Simulation summary

At the B2GP-PLYP-D3(BJ)//ωB97X-D3(BJ) level, the electron-induced dipolar dissociation of gaseous CoOCl₂ into Cl⁻ and CoOCl⁺ (remark: not checked against measurements; a ground state's spin is unsure; spin-contaminated; an electronic state is unsure) shows a reaction threshold energy from thermochemistry at 0 K of 9.49 eV.
According to CCSD(T)//ωB97X-D3(BJ), the electron-induced dipolar dissociation of gaseous WF₂Cl₂ into F⁻ and WFCl₂⁺ (remark: not checked against measurements; a ground state's spin is unsure) has a reaction threshold energy from thermochemistry at 0 K of 9.92 eV.
At the r2SCAN-D4//ωB97X-D3(BJ) level, the gas-phase ion-pair formation e⁻ + SiCl(OSiH3) → SiCl⁺ + SiH3O⁻ + e⁻ (remark: not checked against measurements) shows a reaction threshold energy from thermochemistry at 0 K of 9.63 eV.
At the r2SCAN-D4//ωB97X-D3(BJ) level, the gas-phase ion-pair formation e⁻ + BuPO3H2 → CH3CH2CH2CH2P(O)OH⁺ + OH⁻ + e⁻ (parent molecule: butylphosphonic acid) (remark: not checked against measurements) shows a reaction threshold energy from thermochemistry at 0 K of 10.33 eV.
According to B2GP-PLYP-D3(BJ)//ωB97X-D3(BJ), the gas-phase dissociative ionization e⁻ + HfF4(thf) → HfF3(thf)⁺ + F + 2 e⁻ (thf: tetrahydrofuran) (remark: not checked against measurements) has a reaction threshold energy from thermochemistry at 0 K of 12.31 eV.
According to ωB97M-V//ωB97X-D3(BJ), the gas-phase dissociative electron attachment e⁻ + Ir(Me-amd) → Ir⁻ + Me-amd (Me-amd: N,N'-dimethylacetamidinato) (remark: not checked against measurements) has a reaction threshold energy from thermochemistry at 0 K of 1.53 eV.
According to PBE0-D3(BJ)//ωB97X-D3(BJ), the gas-phase dissociative ionization e⁻ + Ru(CO)4(thf) → Ru(CO)4 + THF⁺ + 2 e⁻ (thf: tetrahydrofuran) (remark: not checked against measurements) has a reaction threshold energy from thermochemistry at 0 K of 9.65 eV.
At the PBE0-D3(BJ)//ωB97X-D3(BJ) level, the gas-phase ion-pair formation e⁻ + GeEtCl2 → GeEtCl⁺ + Cl⁻ + e⁻ (remark: not checked against measurements) shows a reaction threshold energy from thermochemistry at 0 K of 7.60 eV.